DFT results

DFT (r2SCAN) run on monoclinic HfO2 (space group P21/c), Si on Hf's site next to Y on Hf's site, charge -1, C1 symmetry, local vibrational mode: the 2nd highest of 3, mainly a stretch of O-Si (remark: its lab check passed, but had no case like this; the structure may be metastable in r2SCAN) finished: ²⁸Si→³⁰Si isotope shift of the harmonic frequency for the defect's Si atom = -7.7 1/cm, Δω_harm (¹⁶O → ¹⁸O at an O site 1.64 Å from the defect Si) = -27.3 1/cm
DFT (r2SCAN) run on diamond-cubic Ge (space group Fd-3m), hydrogen–hydrogen defect pair (H_i–H_i), at the measured lattice, charge 0, Cs symmetry, local vibrational mode: the 3rd highest of 4, mainly a rattling of the whole H2 molecule (remark: the cell may be too small) finished: harmonic isotopic wavenumber shift for H → D substitution at both H sites of the defect = -200.7 1/cm, harmonic isotopic frequency ratio ω_H/ωD (D substituted at both H sites of the defect) = 1.406
DFT (r2SCAN) run on diamond cubic Si, gold–hydrogen defect pair (Au_Si–H_i), charge -2, C3v symmetry, local vibrational mode: the only one, mainly a stretch of Au-H finished: Δω_harm (H→D at the defect) = -564.6 1/cm, harmonic isotopic frequency ratio ω_H/ωD (D substituted for the H atom of the defect) = 1.411
DFT (r2SCAN) run on HfZrO4 (space group Pc), hydrogen at an interstitial site (H_i), polar orthorhombic phase, Hf and Zr in alternate (001) planes, charge +1, C1 symmetry, local vibrational mode: the highest of 3, mainly a stretch of O-H finished: Δω_harm (H→D at the defect) = -973.5 1/cm, harmonic isotopic frequency ratio ω_H/ωD (D substituted for the H atom of the defect) = 1.375, Δω_harm (¹⁶O → ¹⁸O at an O site 0.97 Å from the defect H) = -11.1 1/cm